First-principles data

- an O vacancy near the interface of HfO2/SiO2 on Si(110), 1.9 Å into the amorphous SiO2 from interface 1, the upper (110) face of Si against SiO2, at a site bonded to 2 Si: HSE (remark: one site in one model; one charge is only metastable; a nearby site is lower; a lower state of another sort isn't counted; this method missed its lab check; includes rebonding) optical (vertical) transition level ε_opt(+1→0) above the valence band edge of Si 1.46 eV, ionic relaxation energy in charge state 0 after a vertical transition from charge state +1 2.30 eV, ΔQ between the relaxed geometries of charge states +1 and 0 16.8 amu^½ Å